First-principles data

r²SCAN+rVV10 predicts that a full inhibitor layer of trichloro(propyl)silane (bound by Si(nPr)Cl3 → SiC3H7* + 3 Cl*) on bare W(110) (1.48 nm² cell, 1.3 molecules per nm²) has a maximum opening diameter after the weakest-bound molecule is lost of 6.2 Å, a fractional coverage based on van der Waals radii of 0.71, a largest pinhole diameter of 2.8 Å and a mean top-atom height of the adsorbed molecules above the surface of 5.7 Å.

r²SCAN+rVV10 predicts that a full inhibitor layer of 1-hexyne (bound by BuCCH → C6H9* + ½ H2) on clean (110) surface of molybdenum (1.54 nm² supercell, coverage of 5.9 molecules/nm²) has a maximum opening diameter after the weakest-bound molecule is lost of 0.6 Å, a fractional coverage based on van der Waals radii of 0.99, a largest pinhole diameter of 0.6 Å and a mean top-atom height of the adsorbed molecules above the surface of 7.6 Å.

r²SCAN+rVV10 predicts that a full inhibitor layer of trimethoxy(propyl)silane (bound by Si(nPr)(OMe)3 + H* → SiC5H13O2* + CH4O) on OH-terminated amorphous SiO2 (4.1 OH nm⁻²) (1.45 nm² supercell, coverage of 2.8 molecules/nm²) (remark: one patch of a glass that a learned potential made; the slab has a lower form; this layer may not form) has a maximum opening diameter after the weakest-bound molecule is lost of 4.2 Å, a fractional coverage based on van der Waals radii of 0.97, a largest pinhole diameter of 0.7 Å and a mean top-atom height of the adsorbed molecules above the surface of 4.7 Å.

r²SCAN+rVV10 predicts that a full inhibitor layer of acetylacetone (enol) (bound by Hacac + OH* → C5H7O2* + H2O) on Cu2O(100) with 5.6 bridging OH per nm² (a model of copper's native oxide) (1.43 nm² cell, 2.8 molecules per nm²) has a maximum opening diameter after the weakest-bound molecule is lost of 3.9 Å, a fractional coverage based on van der Waals radii of 0.83, a largest pinhole diameter of 1.3 Å and a mean top-atom height of the adsorbed molecules above the surface of 4.2 Å.

r²SCAN+rVV10 gives a full inhibitor layer of (dimethylamino)trimethylsilane (bound by SiMe3(NMe2) + H* → SiC3H9* + C2H7N) on amorphous MoO3 with 4.1 OH per nm² (a model of molybdenum's native oxide) (1.46 nm² cell, 2.7 molecules per nm²) (remark: one patch of a glass that a learned potential made) a maximum opening diameter after the weakest-bound molecule is lost of 6.2 Å, a fractional coverage based on van der Waals radii of 0.79, a largest pinhole diameter of 2.3 Å and a mean top-atom height of the adsorbed molecules above the surface of 2.9 Å.

r²SCAN+rVV10 gives a full inhibitor layer of aniline (bound by aniline → C6H6N* + ½ H2) on bare Cu(100) (1.01 nm² cell, 3.9 molecules per nm²) a maximum opening diameter after the weakest-bound molecule is lost of 2.9 Å, a fractional coverage based on van der Waals radii of 0.94, a largest pinhole diameter of 1.2 Å and a mean top-atom height of the adsorbed molecules above the surface of 5.8 Å.

r²SCAN+rVV10 gives a full inhibitor layer of 1-octanethiol (bound by OctSH → C8H17S* + ½ H2) on clean (0001) surface of ruthenium (1.57 nm² supercell, coverage of 5.7 molecules/nm²) a maximum opening diameter after the weakest-bound molecule is lost of 2.5 Å, a fractional coverage based on van der Waals radii of 0.99, a largest pinhole diameter of 0.4 Å and a mean top-atom height of the adsorbed molecules above the surface of 13.1 Å.

r²SCAN+rVV10 predicts that a full inhibitor layer of butanal (bound by butanal → C4H7O* + H*) on bare C54-TiSi2(001) (1.57 nm² cell, 3.8 molecules per nm²) (remark: the slab has a lower form) has a maximum opening diameter after the weakest-bound molecule is lost of 3.1 Å, a fractional coverage based on van der Waals radii of 0.89, a largest pinhole diameter of 2.0 Å and a mean top-atom height of the adsorbed molecules above the surface of 5.3 Å.

r²SCAN+rVV10 predicts that a full inhibitor layer of aniline (bound by aniline + OH* → C6H6N* + H2O) on amorphous WO3 with an OH density of 4.1 nm⁻², as a model of native W oxide (1.46 nm² supercell, coverage of 2.7 molecules/nm²) (remark: one patch of a glass that a learned potential made; this layer may not form) has a maximum opening diameter after the weakest-bound molecule is lost of 6.2 Å, a fractional coverage based on van der Waals radii of 0.68, a largest pinhole diameter of 4.5 Å and a mean top-atom height of the adsorbed molecules above the surface of 4.0 Å.